Crystal & System & Functional & Remark & r(Cl–Ga) for the newly formed bond, product [Å] \\
\hline
fluorinated β-Ga2O3(010), with 11.6 F per nm² & ligand transfer F* + SiCl(CH3)3 → Cl* + SiF(CH3)3, which hands Cl to a top Ga atom (originally bonded to 3 F and 2 O), 1.37 nm² cell & r²SCAN+rVV10 & the surface is metastable, as it has a lower form & 2.35 \\